Computed values

[PET-MAD-S 1.6 (machine-learned potential)] ScTa2Ga4 in I4/mmm, No. 139: formation energy = -0.45 eV atom⁻¹